Calculated properties

CuGa2SiN4 [P-6m2], neutral Si vacancy (V(Si)), vs. pure elements, 32 atoms/cell by PET-MAD-S 1.6 (machine-learned potential) -> E_form 8.3 eV
CoNi3Si8 [Fmmm], neutral Ni-on-Si antisite defect (Ni(Si)), vs. pure elements, 24 atoms/cell by PBE -> E_form 0.2 eV
gamma-Ge3N4, neutral Ge vacancy (V(Ge)) (4-fold site), 28-site supercell, μ_N at the N-rich limit by PBEsol (remark: doubtful) -> E_form 7.9 eV
Ag3AsS4 [P-43m], neutral Ag interstitial, 32-atom cell, from the pure elements by PET-OMAD-S (machine-learned potential) -> E_form 0.8 eV
SnSi4C5 [R3m], neutral interstitial H atom (H(i)), vs. pure elements, 40 atoms/cell by PBEsol -> E_form 1.7 eV
HgZnSSe [R3m], neutral Se-on-S antisite defect (Se(S)), vs. pure elements, 28 atoms/cell by PBE -> E_form 0.1 eV
Ni2TiAl [Fm-3m], neutral Al vacancy (V(Al)), vs. pure elements, 32 atoms/cell by PW91 (remark: doubtful: it includes the strain energy of another functional's geometry) -> E_form 3.1 eV
C3Si3N8 [Pm], neutral Si-on-C antisite defect (Si(C)) (site 1 of 3), vs. pure elements, 42 atoms/cell by LAK (remark: doubtful: it includes the strain energy of another functional's geometry) -> E_form -4.5 eV
WMoCuAl5 [Cmmm], neutral interstitial N atom (N(i)), 32-atom supercell, +1.5% in-plane biaxial strain, (110)-oriented in the ordered crystal's frame, pure-element reservoirs by PET-OMat-S (machine-learned potential) -> E_form 0.3 eV
W3MoSe4Te4 [Pm], neutral Te vacancy (V(Te)) (site 2 of 4), vs. pure elements, 24 atoms/cell by r2SCAN (remark: doubtful: it includes the strain energy of another functional's geometry) -> E_form 2.7 eV
Sb2AsS2 [C2/m], neutral As vacancy (V(As)), vs. pure elements, 30 atoms/cell by optB88-vdW (remark: doubtful: it includes the strain energy of another functional's geometry) -> E_form 1.4 eV
Pd6Si2Ge [P3], neutral Si vacancy (V(Si)) (site 1 of 2), vs. pure elements, 27 atoms/cell by r2SCAN (remark: doubtful: it includes the strain energy of another functional's geometry) -> E_form 2.5 eV